Compound & Space group & Method & Result \\
\hline
orthorhombic Pt-Sn compound PtSn₄ & Ccce & PBEsol & density 9.48 g/cm³; energy above competing phases -34 meV/atom; states at Fermi level 0.31 per eV per atom \\
apatite-type Sr₁₀(PO₄)₆S & - & r2SCAN & density 4.07 g/cm³; energy above competing phases -4 meV/atom; cohesive energy 5.80 eV/atom \\
trigonal sodium bismuth oxide Na₂₅Bi₃O₁₈ & P3̄ & r2SCAN+rVV10 & density 3.49 g/cm³; energy above competing phases 153 meV/atom; cohesive energy 3.23 eV/atom \\
orthorhombic LaAsTe & Pnma & r2SCAN+D4 & density 6.62 g/cm³; energy above competing phases -52 meV/atom \\
orthorhombic strontium oxide SrO₃ & Aea2 & rev-vdW-DF2 & density 3.93 g/cm³; energy above competing phases 48 meV/atom \\
hexagonal barium strontium tantalum oxide Ba₃SrTa₂O₉ & P6₃/m & r2SCAN & density 6.74 g/cm³; energy above competing phases -20 meV/atom; cohesive energy 6.57 eV/atom \\
Ba2Cu2ThSe5 & C2/m & r2SCAN+rVV10 & density 6.50 g/cm³; energy above competing phases -17 meV/atom; cohesive energy 4.94 eV/atom \\
RbAu4Pb4 & P42/nmc & r2SCAN+rVV10 & density 11.30 g/cm³; energy above competing phases 18 meV/atom; cohesive energy 3.28 eV/atom; states at Fermi level 0.34 per eV per atom \\
cubic mercury beryllium selenide Hg₃BeSe₄ & P4̄3m & r2SCAN+rVV10 & density 7.55 g/cm³; cohesive energy 2.47 eV/atom \\
tetragonal silver magnesium tin telluride Ag₂MgSnTe₄ & I4̄2m & r2SCAN+rVV10 & density 5.46 g/cm³; energy above competing phases 42 meV/atom; cohesive energy 3.04 eV/atom \\
trigonal cesium technetium fluoride Cs₂TcF₆ & P3̄m1 & r2SCAN & density 4.68 g/cm³; energy above competing phases -63 meV/atom; cohesive energy 4.32 eV/atom \\
hexagonal calcium zinc germanide CaZnGe & P6₃/mmc & r2SCAN & density 4.57 g/cm³; energy above competing phases -71 meV/atom; cohesive energy 3.10 eV/atom; states at Fermi level 0.09 per eV per atom \\
rhombohedral SbSiTe₃ & R3̄ & r2SCAN+D3 & density 5.46 g/cm³; energy above competing phases -25 meV/atom \\
cubic silver magnesium selenide AgMg₃Se₄ & Pm3̄m & r2SCAN+rVV10 & density 5.08 g/cm³; energy above competing phases 14 meV/atom; cohesive energy 3.55 eV/atom; states at Fermi level 0.16 per eV per atom \\
monoclinic Sr₂ZnAsN & P2₁/m & r2SCAN+rVV10 & density 4.91 g/cm³; energy above competing phases -59 meV/atom; cohesive energy 3.71 eV/atom \\
orthorhombic Sr₃MgGeN₄ & Pnna & r2SCAN & density 4.68 g/cm³; energy above competing phases -23 meV/atom; cohesive energy 4.20 eV/atom \\